| Crystal | Symmetry | System | experiment | Theory | Result |
|---|---|---|---|---|---|
| rubidium magnesium germanide (Rb2MgGe4) | F-43m, #216 | - | - | r2SCAN | formation enthalpy -0.19 eV per atom |
| uranium boron carbide (UBC) | Cmcm, #63 | - | - | r2SCAN | mass density 11.88 g/cm³; energy relative to competing phases -57 meV atom⁻¹; cohesive energy per atom 6.95 eV per atom; total DOS at the Fermi energy 0.73 per eV per atom |
| Na-Al compound NaAl2 | Fd-3m, #227 | - | - | r2SCAN | mass density 2.07 g/cm³; energy relative to competing phases 39 meV atom⁻¹; cohesive energy per atom 2.71 eV per atom; total DOS at the Fermi energy 0.42 per eV per atom |
| ScCrO3 | Pnma | - | - | r2SCAN | mass density 4.85 g/cm³; energy relative to competing phases 22 meV atom⁻¹; cohesive energy per atom 6.34 eV per atom |
| LiPbOCl | C2/m, #12 | element: Pb | - | PBEsol, harmonic | lowest non-acoustic phonon frequency at Γ using the PBEsol functional (negative values denote imaginary modes) 24 cm⁻¹; PBEsol wavenumber of the highest mode at q = 0 with no LO-TO correction 551 cm⁻¹; min ω_ph(q) over cell-doubling q (PBEsol, < 0 if imaginary) -30 cm⁻¹; PBEsol minimum phonon frequency ω_min (negative if imaginary, otherwise set to 0) -30 cm⁻¹; maximum lattice vibrational frequency at the PBEsol level 568 cm⁻¹ |
| Tl2S | P-3 | - | Tl2S (R-3): formation enthalpy = -97.1 kJ/mol, or -0.335 eV/atom (298 K) | HSE06+D3 | formation enthalpy -0.35 eV per atom |
| Bi3GaTe3Cl6 | P31m, #157 | treated as non-magnetic | - | r²SCAN+D4 | computed E_g^dir 1.91 eV |
| thallium mercury tin sulfide (Tl2HgSnS4) | I-42m, #121 | - | density = 6.876 g/cm³ (tetragonal, calculated from X-ray cell) | r2SCAN | mass density 6.74 g/cm³; energy relative to competing phases 10 meV atom⁻¹; cohesive energy per atom 2.89 eV per atom |